Calculated properties

| compound | symmetry | theory | remark | result |
|---|---|---|---|---|
| orthorhombic ThMgAg₂Pb₂ (011) surface | Pmn2₁, no. 31 | DFT (r2SCAN) | on the second side of (011), nearest to Pb and Th | energy of CH4's fragments side by side in r2SCAN 0.30 eV |
| WSe2: monolayer WSe2 with 3 Si added and 2 Se removed, structure 0bdd84 | - | PBEsol | - | energy from the start -2.08 eV |
| orthorhombic LuScCo₂Ni₂ | Imm2, no. 44 | DFT (r2SCAN) | - | volume 14.0 Å³ per atom |
| rhombohedral CsScTe₂ | R3̄m, no. 166 | r2SCAN+rVV10 | - | volume 35.4 Å³ per atom |
| hexagonal AcCl₃ | P6₃/m, no. 176 | DFT (r2SCAN) | - | magnetic moment 0.00 μB per atom |
| α-SrCN2 | Pnma | r2SCAN+rVV10 | - | density 3.23 g/cm³; energy above competing phases -395 meV/atom; cohesive energy 5.83 eV/atom |
| As2O3 | Cc | DFT (r2SCAN) | - | magnetic moment 0.00 μB per atom |
| Be2TeSe | Pna21 | hybrid DFT (HSE06) | - | volume 19.6 Å³ per atom |
| hexagonal Sr₃BeO₃Te | P6₃/mmc, no. 194 | DFT (r2SCAN) | - | formation energy -2.68 eV per atom |
| triclinic Y₆Mg₇Ga₈O₂₈ | P1̄, no. 2 | DFT (r2SCAN) | - | density 4.83 g/cm³; energy above competing phases 51 meV/atom; cohesive energy 5.71 eV/atom |
| diamond (C), doped with 10^19 cm⁻³ B, grown at 1500 °C | - | r2SCAN | - | log10 of the holes per cm³ 17.80; log10 of the solubility per cm³ 20.04; supersaturation -0.753 eV |
| rhombohedral SrNb₂O₃(PO₄)₂ | R3̄c, no. 167 | DFT (r2SCAN) | - | magnetic moment 0.00 μB per atom |